First-principles data

TASK on r2SCAN geometries gives Ga-doped ZnTe (F-43m, 6.25% of Zn sites substituted, 1.1×10²¹ cm⁻³) (neutral dopants in a periodic supercell, lattice constants fixed at the undoped r2SCAN+rVV10 values, without SOC) (remark: not checked against measurements) a theoretical average majority-spin in-gap impurity band energy relative to the VBM of 1.83 eV, a theoretical lowest energy of the dopant-induced majority-spin band in the gap, referenced to the top of the valence band of 1.52 eV, a theoretical majority-spin in-gap impurity band maximum above the valence band edge of 1.90 eV, a filling fraction of the dopant-induced majority-spin band in the gap of 100 %, a Ga character of the majority-spin in-gap impurity band of 31 % and a combined contribution of the sites adjacent to the Ga dopant to the spin-majority defect band in the gap of 51 %.
TASK on r2SCAN geometries predicts that P-4m2 InAlP2 with 3.4×10²⁰ Ge atoms/cm³ occupying 3.12% of the Al positions (chemically ordered alloy, periodic neutral impurities, r2SCAN lattice of the undoped host, spin-orbit coupling neglected) (remark: not checked against measurements) has a theoretical average majority-spin in-gap impurity band energy relative to the VBM of 1.86 eV, a theoretical lowest energy of the dopant-induced majority-spin band in the gap, referenced to the top of the valence band of 1.66 eV, a theoretical majority-spin in-gap impurity band maximum above the valence band edge of 1.92 eV, a filling fraction of the dopant-induced majority-spin band in the gap of 99 %, a Ge character of the majority-spin in-gap impurity band of 30 % and a combined contribution of the sites adjacent to the Ge dopant to the spin-majority defect band in the gap of 46 %.
HSE06 on r2SCAN geometries gives P63mc AlN containing 3.0×10²¹ cm⁻³ of Ge_Al substitutional defects (6.25% of Al sites) (regularly spaced neutral dopants, constrained to the pristine r2SCAN cell, no SO coupling) (remark: not checked against measurements; its carriers are neither clearly free nor bound) a theoretical average majority-spin in-gap impurity band energy relative to the VBM of 4.89 eV, a theoretical lowest energy of the dopant-induced majority-spin band in the gap, referenced to the top of the valence band of 3.80 eV, a theoretical majority-spin in-gap impurity band maximum above the valence band edge of 5.50 eV, a filling fraction of the dopant-induced majority-spin band in the gap of 89 %, a Ge character of the majority-spin in-gap impurity band of 37 % and a combined contribution of the sites adjacent to the Ge dopant to the spin-majority defect band in the gap of 49 %.